Computed values

Crystal  System  Functional  Remark  Optical permittivity perpendicular to c  Optical permittivity along c
Ca and Si co-doped wurtzite AlN (8.33% and 8.33% of cation sites, respectively)  (0001) film at -3% biaxial strain, one quasi-random Al40Ca4Si4N48 cell  r2SCAN  the same calculation in r2SCAN+rVV10 missed its lab check  4.28  4.54
Ca and Zr co-doped wurtzite AlN (8.33% and 8.33% of cation sites, respectively)  (0001) film at +2% biaxial strain, one quasi-random Al40Ca4Zr4N48 cell  PBEsol  the same calculation in r2SCAN+rVV10 missed its lab check  5.15  5.42
Mg and V co-doped wurtzite AlN (33.3% and 16.7% of cation sites, respectively)  stress-free, one quasi-random Al24Mg16V8N48 cell  LDA  the same calculation in r2SCAN+rVV10 missed its lab check; the gap is narrow, which makes responses unsure  6.47  7.11
wurtzite Al₀.₇₅Sc₀.₂₅N in which Be replaces 12.5% of the cations and 4.17% of the N sites are left vacant for charge compensation  stress-free, one quasi-random Al30Sc12Be6N46 cell  r2SCAN+rVV10  this method missed its lab check  4.84  5.06